Calculated properties

At the optB86b-vdW on r2SCAN geometries level, In dissolved in ZrN (Fm-3m) (chemical-potential range limited by precipitation of the pure elements or by vacancies forming spontaneously, without other compounds as competing phases) (remark: the same calculation in r2SCAN missed its lab check) shows an equilibrium activation energy Q for diffusion via N vacancies in the Zr-rich limit, measured from its lowest-energy site of 4.84 eV and an activation energy for N-vacancy-mediated diffusion at equilibrium under N-rich conditions, referenced to the most stable site of 13.29 eV.
According to r2SCAN ΔSCF on r2SCAN+rVV10 geometries, a Zr atom (in C4H14N2OZr; bonded to O and 2 N, and to 3 O of the surface) of the adsorbed product of the step O-Zr(NMe2)3* + H2O → O-Zr(NMe2)2(OH)* + HNMe2 (earlier: Zr(NMe2)4 binds at O-H and loses NMe2 as HNMe2) on a-Ta2O5 functionalized with OH at 4.7 groups/nm² (at a coverage of 0.79/nm²) (remark: not checked against measurements; one small patch, and a learned potential made the glass; the surface is metastable, as it has a lower form; one NMe2 had taken a further hydrogen beforehand, which the equation doesn't show; the product may have lower forms; less sure for a transition metal in a compound) has a Zr 3d5/2 chemical shift relative to Zr bonded to 4 N in gaseous Zr(N(CH3)2)4 of 1.26 eV, an initial-state part of the Zr 3d5/2 shift (relative to Zr bonded to 4 N in gaseous Zr(NMe2)4) of 1.87 eV and a final-state (screening) part of the Zr 3d5/2 shift (relative to Zr bonded to 4 N in gaseous Zr(NMe2)4) of -0.61 eV.
At the r²SCAN level, CuPd (Pm-3m) (in tension along [111], other stresses relaxed) (remark: past the first instability in r2SCAN) shows a true stress at 25% tensile strain of 16.1 GPa.
According to RPBE//rev-vdW-DF2, CH2C(O)CHCC_ads → CH2CCHCC_ads + O_ads on aluminum-terminated NiAl(100) (remark: no saddle was found on the path) has an Ea along the proposed path (from the adsorbed reactant) of 0.72 eV.
According to r2SCAN+rVV10//rev-vdW-DF2, SiH2Cl2(ads) → SiHCl2(ads) + H(ads) on Ni-terminated δ-Ni2Si(100) (axes b < a < c), Cl-precovered at 5.7 nm⁻² (simulation cell of 1.05 nm² in the surface plane) (remark: the same calculation in rev-vdW-DF2 missed its lab check on clean surfaces' barriers) has a transition-state energy relative to the gas-phase reactant of -1.23 eV and a ΔETS relative to the clean surface (gas-phase reference for both) of 0.85 eV.
At the r²SCAN level, a free-standing 0.47 nm diameter [2-1-10] nanowire of Ta2N (P-3m1) (4 atoms per repeat, as Ta2N2) (remark: this method missed its lab check on elements' work functions; magnetic here, unlike the bulk, perhaps spuriously; counted from a Fermi level inside its gap) shows a work function of 4.29 eV.
At the r2SCAN molecular dynamics level, the recoil ejection of Br from the surface of Br-modified Al(110) (17.8 Br nm⁻² added to the bare surface) (kick along the outward normal to the Br atom, which has 1 Br-Al bond to the surface and is outermost, 0.90 nm² cell at 0 K, one trajectory after a recoil of 5.424 eV, the departing fragment being the kicked atoms with any ligands that hung on them, less any that have broken away) shows a fragment magnetic moment from atomic-sphere integration, t = 15.4 fs of 0.00 μ_B, a fragment magnetic moment from atomic-sphere integration, t = 32.02 fs of 0.00 μ_B, a fragment magnetic moment from atomic-sphere integration, t = 47.72 fs of 0.00 μ_B, a fragment magnetic moment from atomic-sphere integration, t = 69.84 fs of 0.05 μ_B, a fragment magnetic moment from atomic-sphere integration, t = 99.27 fs of 0.14 μ_B and a fragment magnetic moment from atomic-sphere integration, t = 141.59 fs of 0.07 μ_B.
At the HSE06 level, scandium substituting for hafnium adjacent to hydrogen at an interstitial site in monoclinic HfO2 (charge +1, spin 1/2, about C1 symmetry, nucleus: O with 3 Hf at 2.02 to 2.21 Å, 2.74 Å from the atom with the most spin) shows a principal component of A(¹⁷O) with the smallest absolute value of 0.18 MHz, a ¹⁷O HFC principal value Aii (second largest in magnitude) of -0.21 MHz, a ¹⁷O HFC principal value Aii (greatest in magnitude) of -28.7 MHz and a core spin-polarisation contribution to A_iso(¹⁷O) of 8.02 MHz.
According to r²SCAN, C on Hf's site near the interface of amorphous HfO2 on amorphous InGaZn4O7 (1.2 Å into the amorphous HfO2 from interface 1, at a site bonded to 5 O) (remark: one site in one model; shallow levels aren't counted; includes a wider rearrangement of the stack) has an equilibrium trap charge state with EF at Ev of a-InGaZn4O7 of 2 e and a stable defect charge for the Fermi level at the bottom of the conduction band of amorphous InGaZn4O7 of 0.00 e.
According to r²SCAN, an H atom (of a hydroxyl; nearest O at 0.987 and 1.78 Å; its O has Zn at 1.94 Å (which has 4 O), In at 2.06 Å (5 O)) at interstitial H (charge +1; as a hydroxyl; nearest metals Zn at 2.5 Å, In at 2.7 Å, Zn at 2.7 Å, In at 2.8 Å and In at 3.5 Å) in amorphous phase of In-Ga-Zn-O with 2:1:2 cation stoichiometry (remark: such values missed their lab check, which had only other elements; a learned potential made the glass; includes a lasting rearrangement of the glass) has a ²H C_Q of 0.225 MHz and an electric-field-gradient (EFG) asymmetry η of 0.09.
At the HSE06 (relaxed in HSE06) level, (O2)_i in amorphous In–Ga–Zn–O (In:Ga:Zn = 2:1:3) (adjacent to a void, where the 0 charge state is a spin-triplet O2 molecule with one O coordinated to no cation and the other to Zn at 2.39 Å, Fermi energy at the conduction band edge, with respect to gaseous O2) (remark: a learned potential made the glass; not checked against measurements, and a related check on crystals missed; without dispersion; one site in one model) shows a formation energy of the defect in the -2 charge state of 0.04 eV.
According to r²SCAN, a Zn atom (with a share of the trapped electrons; neighbours O at 1.96, 1.99 and 2.04 Å; nearest metal Zn at 2.48 Å; 2.11 Å from the defect) at an O vacancy with one H 3.8 Å away (charge -1; as H on metal; the missing O was bonded to 1 In, 1 Ga and 2 Zn; the metals nearest to the vacant site are Zn at 1.6 Å, In at 1.6 Å, Zn at 2.1 Å, Zn at 2.4 Å and Ga at 2.9 Å) in amorphous In-Ga-Zn oxide (In:Ga:Zn = 1:1:4) (remark: such values missed their lab check; a learned potential made the glass; it may ionize in a larger cell; metals trap two of the electrons, and in HSE06 such forms are almost never as stable as charge +1) has a ⁶⁷Zn C_Q of 27.0 MHz and an electric-field-gradient (EFG) asymmetry η of 0.16.
At the HSE06 level, calcium substituting for gallium adjacent to indium substituting for gallium in β-Ga2O3 (C2/m) (charge +1, spin 1, on the Ga site with 6 O at a mean 2.00 Å and the Ga site with 6 O at a mean 2.00 Å, about C1 symmetry, nucleus: Ga with 6 O at 1.92 to 2.08 Å, 2.08 Å from the atom with the most spin) (remark: the isotropic part lacks core polarization) shows an isotropic hf interaction constant a of ⁶⁹Ga of -20.5 MHz and a ⁶⁹Ga anisotropic hyperfine parameter b (A∥ = a + 2b) of -0.25 MHz.
At the rev-vdW-DF2 level, an ordered monolayer of the thiol C11H22S (R-SH → RS* + ½ H2, R = undec-10-enyl) on pristine Rh(111) (coverage 4.02 molecules nm⁻², 1 per surface cell) (remark: this kind of calculation missed its lab check; such tilts were far too large) shows a chain tilt θt away from the perpendicular to the surface of 46 deg.
At the RPBE on r2SCAN geometries level, bismuth diffusing by the vacancy mechanism in WC (P-6m2) (occupying the C lattice site, associated with a missing C atom) (remark: not checked against measurements; activation energies built on it missed their lab check) shows an activation energy for migration within the (001) plane of 4.03 eV, an upper bound on the barrier to 3D long-range migration, Em of 5.12 eV and a highest saddle-point energy for solute jumps, relative to the most stable solute–vacancy pair of 4.03 eV.
At the HSE06 level, near-interface H interstitial in the o-HfO2(100)/a-SiO2 stack (6.4 Å inside a-SiO2 from interface 1, coordinated by 1 O (q = +1) or 1 Si (q = -1)) (remark: one site in one model; a metastable level; the H stays a proton, with its electrons on the stack's own atoms; its depth differs with its charge; this method missed its lab check; includes rebonding) shows an optical (0 → -1) transition level above the o-HfO2 VBM of 6.03 eV, a reorganization energy in the final charge state, q = 0 → -1 of 2.30 eV, an optical (-1 → 0) transition level above the o-HfO2 VBM of 0.80 eV, a reorganization energy in the final charge state, q = -1 → 0 of 2.93 eV and a 1D configuration coordinate offset ΔQ, charge states 0/-1 of 11.6 amu^½ Å.
According to r2SCAN+rVV10, the band of the antisymmetric Si-C stretch of CH3 bonded to Mo and Si (one mode per cell) at the reacting site before the step Cl* + SiMe3* → SiMe3Cl (earlier: SiMe3Cl dissociates at its bond to Cl) on bare Mo(110) surface (lateral cell size 1.1 nm²) (remark: not checked against measurements) has an IIR per cell (E ⊥ surface) of 0.0 km/mol.
According to HSE06-D3(BJ)//r2SCAN+rVV10 with a ωB97M-V cluster correction, the reaction Ge-O-H* + ZnEt2 → Ge-O-ZnEt* + C2H6 (next cycle's ligand exchange; following O-H* + GeCl4 → O-GeCl3* + HCl and then O-GeCl3* + H2O → O-GeCl2(OH)* + HCl and then O-GeCl2(OH)* + H2O → O-GeCl(OH)2* + HCl and then O-GeCl(OH)2* + H2O → O-Ge(OH)3* + HCl; the grafted Ge is bonded to one O of the surface) on α-cristobalite SiO2(101) with 4.9 single silanols per nm² (1.63 nm² cell) (remark: not checked against measurements) has an adsorption energy E_ads of the reactant (negative = exothermic) of -0.78 eV.
At the HSE06 level, copper substituting for silicon in sinoite (Si2N2O) (net magnetization 1 μB (q = -2), 0 μB (q = -3)) shows a mass-weighted lattice relaxation ΔQ between the -2 and -3 charge states of 2.20 amu^½ Å and a maximum displacement of any atom between the q = -2 and q = -3 geometries of 0.25 Å.
According to optB88-vdW//rev-vdW-DF2, Ir(CH2CHCH2)3* → Ir(CH2CHCH2)2(CH2CCH2)* + H* on Ir(111) already carrying 1.9 × 10¹⁴ CH2CHCH2/cm² (simulation cell of 1.61 nm² in the surface plane) (remark: the same calculation in rev-vdW-DF2 missed its lab check on clean surfaces' barriers; any barrier to entering the layer is left out) has a transition-state energy relative to the gas-phase reactant of -0.66 eV.
At the PBEsol level, beryllium interstitial migration in fluorite CaF2 (path: the lowest for long-range travel, charge +2) (remark: not checked against measurements) shows a migration energy of 0.89 eV.
According to DD-PBE0, the N2 interstitial in amorphous In-Zn oxide with a cation ratio of In:Zn = 1:3 (at a site beside a void where it rests at charge 0 as an N2 molecule, with N bonded to In at 2.47 Å, and N bonded to Zn at 2.18 Å, Fermi level at the conduction band minimum, against N2 gas) (remark: a learned potential made the glass; not checked against measurements; without dispersion; one site in one model; includes a lasting rearrangement of the glass) has a formation energy of the defect in the 0 charge state of 1.86 eV.
At the r²SCAN level, the 90 O atoms in amorphous phase of In-Ga-Zn-O with 1:1:2 cation stoichiometry (defect-free, melt-quenched sample 8) (remark: not checked against measurements; a learned potential made the glass) shows a SD over atoms of the O 1s chemical shift (initial state) of 0.35 eV, a lowest initial-state O 1s BE shift relative to the site average of -0.94 eV and a largest upward shift of the O 1s core-level binding energy from its site-averaged value (initial-state model) of 0.78 eV.
At the HSE06 level, carbon substituting for aluminum adjacent to gallium substituting for aluminum in α-Al2O3 (R-3c) (charge +2, spin 1/2, about C1 symmetry, nucleus: O with 3 Al at 1.77 to 1.87 Å, 2.74 Å from the atom with the most spin) shows a principal component of A(¹⁷O) with the smallest absolute value of -0.06 MHz, a ¹⁷O HFC principal value Aii (second largest in magnitude) of -0.09 MHz, a ¹⁷O HFC principal value Aii (greatest in magnitude) of -11.1 MHz and a core spin-polarisation contribution to A_iso(¹⁷O) of 2.75 MHz.
At the PBEsol ΔSCF on r2SCAN+rVV10 geometries level, a C atom (in C2H5Zn; bonded to 3 H and C) of reacted ZnEt2 (split into C2H6OZn (with OH from the slab, on O) and C2H5 (on Ge)) on Ge(100)-(2×1):H,OH with one of each on every dimer and all OH along the same edge of the row (at a coverage of 0.78/nm²) (remark: not checked against measurements; other products may be lower) shows a C 1s core-level shift (CLS) relative to C bonded to 3 H and C in gas-phase ZnEt2 of -1.34 eV.
According to r²SCAN, a free-standing 0.87 nm diameter [111] nanowire of OsSi (Pm-3m) (24 atoms per repeat, as Os12Si12) has a fractional coordination loss 1 − ⟨Z⟩/Z_bulk of the ideal cut (neighbors within 3.05 Å) of 29 % and a fraction of atoms with CN < CN_bulk in the ideal bulk-truncated structure of 75 %.
At the r2SCAN-D4/SMD//B3LYP-D4 level, Si–Si scission by HF(aq) in SiH3-SiH3 (Si cluster model) (associative pathway, 6 additional explicit waters, etchant concentration 1 mol/L) (remark: this method missed its lab check) shows a Gibbs energy change ΔG for forming the prereaction complex from the separated reactants at 25 °C of 29.6 kJ mol⁻¹, a Gibbs free energy change at 25 °C from the separated reactants to transition state 1 (Si-F bond-forming step) of 78.7 kJ mol⁻¹, a G_rel of the intermediate (adduct, 25 °C, separated reactants as reference) of 67.0 kJ mol⁻¹, a ΔG(TS2) vs. separated reactants (Si–Si cleavage, 2 H transfers, 25 °C) of 96.3 kJ mol⁻¹ and a relative free energy of the product complex (PC) at 25 °C, with the sum of the isolated reactants set to zero of -41.2 kJ mol⁻¹.
At the DD-PBE0 on HSE06 geometries level, boron substituting for magnesium adjacent to fluorine substituting for oxygen in rock-salt MgO (charge +1, spin 1/2, about Cs symmetry, nucleus: O with 1 B at 1.53 Å and 5 Mg at 2.09 to 2.40 Å, 1.53 Å from the atom with the most spin, mean of 2 alike) shows an isotropic ¹⁷O hyperfine constant A_iso of -68.3 MHz, a uniaxial hyperfine constant b of the oxygen-17 nucleus (A∥ = a + 2b) of -7.61 MHz, a ¹⁷O CQ of -4.26 MHz and a Voronoi spin population of the atom of 0.053 electrons.
At the PBEsol level, Mo45Si30N25 in amorphous form (from a melt-quench simulation) (remark: a learned potential made the glass) shows an electronic DOS N(εF) per atom of 0.48 states/(eV atom).
According to RPBE//rev-vdW-DF2, the reaction TaH(NH2)Cp2* → TaHCp2(NH)* + H* on N-terminated ε-TaN(10-11) (remark: this method puts whole depositions too far uphill; an adsorbate's ring lies on the surface, and has nearly left its metal) has a ΔEr (each adsorbed species calculated separately) of -1.44 eV.
At the optB88-vdW on rev-vdW-DF2 geometries level, an ordered monolayer of the alcohol C8H18O (R-OH → RO* + H*, R = octyl, H* on a surface anion) on clean (-111) surface of monoclinic ZrO2 (coverage 2.25 molecules nm⁻², 1 per surface cell) (remark: not checked against measurements) shows a ΔE_rxn per molecule (vs uncoated surface + gas, negative if favourable) of -2.33 eV.
According to DD-RSH-CAM, rhodium substituting for aluminum in ordered Ga0.5Al0.5Sb (P-4m2) (ordered alloy) (remark: a lower state may be missing) has a most positive thermodynamically stable charge state of 1 e.